Simulation summary

Calculations on a Ga atom (bonded to 4 O; to 5 O without the defect; 2.20 Å from the defect) at an O vacancy holding one H (charge +1; as H on metal; the missing O was bonded to 1 In, 2 Ga and 1 Zn; nearest metals Ga at 1.9 Å, Ga at 2.2 Å, In at 2.3 Å, Zn at 2.5 Å and Ga at 3.0 Å) in a-InGaZnO$_4$ at a low density of 4.75 g/cm³ with r²SCAN (remark: not checked against measurements; a learned potential made the glass; without the cell's charged background, about 0.2 eV higher per unit of positive charge; with the core hole its sign may differ) yield a Ga 1s binding energy shift in the initial-state approximation, relative to the Ga mean in the pristine film of -0.15 eV and a Ga 1s binding energy shift in the initial-state approximation, relative to the same atom without the defect of 0.17 eV.